AgGaS2 (R3m) | PET-MAD-S 1.6 (machine-learned potential) | energy relative to the P3m1 structure: 20.58 meV/atom
cubic Zn3Al (Pm-3m, No. 221), at the lattice parameters of AlPd3 | HISS | lowest optical phonon at the zone centre (negative if imaginary): 128.1 cm⁻¹
Ca2PtPd (Fm-3m) | DFT-PBEsol | Poisson's ratio (Hill average): 0.358 | longitudinal speed of sound in a polycrystal: 3.657 km/s | transverse speed of sound in a polycrystal: 1.721 km/s | elastic Debye temperature: 210.9 K
Ba2CaSeO6 (Fm-3m) | TM | volume: 14 Å³/atom
hexagonal ScCaS2 (P6_3/mmc, No. 194) | mBEEF | density of states within about 0.2 eV of the Fermi level: 0.456 states/eV per atom
La2Al2Se3S (Pm) | mTASK | hole mass (harmonic mean over directions): 0.533 m_e
K3TlIn2I6 (Cm) | WC | hole mass (harmonic mean over directions): 1.183 m_e | energy of mixing from KTlI2 and KInI2 in the R3m structure: -0.027 meV/atom
Bi2Se3 (P-3m1) | r²SCAN+rVV10 | energy of formation: -0.4 eV/atom; vs experiment: Bi2Se3 (R-3m): formation enthalpy = -33.9 kcal/mol (298 K, free-energy function of solid estimated, Knudsen effusion)
C54-titanium disilicide, ε_[001] = +2.4%, uniaxial | PET-OMat-S (machine-learned potential) | energy relative to the unstrained cell: 8.303 meV/atom | uniaxial stress, positive in tension: 7.439 GPa
cubic magnesium hexafluorostannate (Fm-3m, No. 225) | DFT (LDA) | bulk modulus: 91 GPa
rhombohedral Sn4Se7S (R3m, No. 160) | DFT-r2SCAN | energy of formation: -0.4 eV/atom
CuAsO4 (I-4) | PET-MAD-S 1.6 (machine-learned potential) | lowest optical phonon at the zone centre (negative if imaginary): 172.7 cm⁻¹ | mean lattice thermal conductivity at 300 K: 12.16 W/(m K) | lattice thermal conductivity across the c axis at 300 K: 15.30 W/(m K) | lattice thermal conductivity along the c axis at 300 K: 5.874 W/(m K) | mean lattice thermal conductivity at 300 K with a single isotope of each element: 12.20 W/(m K)
tetragonal Cd6SeTe5 (P-4m2, No. 115), at the lattice parameters of Hg6SeTe5 | DFT-HSE06 | calculated smallest direct gap: 1.492 eV
orthorhombic Sn4Ga2Pt2SrBa (Amm2, No. 38) | DFT-r2SCAN | volume: 25 Å³/atom
trigonal AlCu2ScO4 (P-3m1, No. 164) | DFT-r2SCAN | volume: 11 Å³/atom
tetragonal NiRuSc2 (P4/mmm, No. 123) | RPA@r²SCAN | energy of formation: -0.6 eV/atom